With r2SCAN, we obtain for Li$_5$CoF$_8$ [Cmmm] a band gap E$_g$ neglecting spin-orbit coupling (r2SCAN) of 2.68 eV. With r2SCAN, we obtain for C$_6$H$_8$BKN$_4$ [Cmc2$_1$] a band gap E$_g$ neglecting spin-orbit coupling (r2SCAN) of 4.92 eV. With r2SCAN, we obtain for K$_2$PtSeS [Imm2] a band gap E$_g$ neglecting spin-orbit coupling (r2SCAN) of 1.37 eV. Calculations on C$_{20}$H$_{24}$CdCl$_2$N$_4$O$_{10}$ [P$\bar{1}$] with r2SCAN yield a band gap E$_g$ neglecting spin-orbit coupling (r2SCAN) of 2.06 eV. With r2SCAN, we obtain for Y$_4$N$_2$SeS$_2$ [C2/m] a band gap E$_g$ neglecting spin-orbit coupling (r2SCAN) of 1.72 eV. With r2SCAN, we obtain for C13H8Br2ClN3O2 [P-1] a band gap E$_g$ neglecting spin-orbit coupling (r2SCAN) of 2.20 eV. Calculations on 2H-LiTaSe$_2$ with r2SCAN yield a band gap E$_g$ neglecting spin-orbit coupling (r2SCAN) of 0.80 eV. With r2SCAN, we obtain for NaTl$_2$InI$_4$ [P2/m] a band gap E$_g$ neglecting spin-orbit coupling (r2SCAN) of 1.68 eV. With r2SCAN, we obtain for Pb5V3O12F [P63/m] a band gap E$_g$ neglecting spin-orbit coupling (r2SCAN) of 3.16 eV. Calculations on Ca$_2$Al$_2$Sn$_2$O$_9$ [Pbcn] with r2SCAN yield a band gap E$_g$ neglecting spin-orbit coupling (r2SCAN) of 3.78 eV. Calculations on Cs$_2$HgH$_2$Br$_6$ [C2/m] with r2SCAN yield a band gap E$_g$ neglecting spin-orbit coupling (r2SCAN) of 2.02 eV. With r2SCAN, we obtain for C14H8Cl2N2O2 [P21/c] a band gap E$_g$ neglecting spin-orbit coupling (r2SCAN) of 2.13 eV. With r2SCAN, we obtain for TlP5 [Pmc21] a band gap E$_g$ neglecting spin-orbit coupling (r2SCAN) of 1.40 eV. Calculations on Cs$_2$GaBr$_5$ [I4mm] with r2SCAN yield a band gap E$_g$ neglecting spin-orbit coupling (r2SCAN) of 2.77 eV. With r2SCAN, we obtain for C13H15N5O2S [P-1] a band gap E$_g$ neglecting spin-orbit coupling (r2SCAN) of 3.15 eV. Calculations on Li$_2$Sr$_3$Zn$_2$P$_4$ [P$\bar{3}$m1] with r2SCAN yield a band gap E$_g$ neglecting spin-orbit coupling (r2SCAN) of 0.74 eV.